First-principles data

- dried amorphous SiO₂ surface exposing strained Si sites (free OH density 1.4 nm⁻²), reaction [C4H9S]* + MoO2Cl2 → Cl* + [C4H9S]MoO2Cl at a full inhibitor layer of butanethiol (bound by BuSH → C4H9S* + H*; 0.7 per nm²), 1.45 nm² cell: optB88-vdW//r2SCAN+rVV10 (remark: not checked against measurements; one patch of a glass that a learned potential made; the slab has a lower form) transition-state level, with the zero of energy at the separated reactants 0.27 eV, activation energy Ea referenced to the adsorbed state 1.01 eV, energy of the adsorbed products relative to the separated reactants -0.68 eV, reaction energy to the fully separated products, referenced to the separated reactants 0.33 eV
- Ru(0001) (clean surface), reaction [C6H15O3Si]* + Hf(OtBu)4 → OtBu* + [C6H15O3Si]Hf(OtBu)3* (Hf(OtBu)4 = tetrakis(tert-butoxo)hafnium) at a full inhibitor layer of trimethoxy(propyl)silane (bound by Si(nPr)(OMe)3 → SiC6H15O3* + ½ H2; 1.9 per nm²), less one molecule per cell,, 1.57 nm² cell: optB88-vdW//r2SCAN+rVV10 (remark: not checked against measurements; an unconfirmed saddle) transition-state level, with the zero of energy at the separated reactants 0.82 eV, activation energy Ea referenced to the adsorbed state 2.35 eV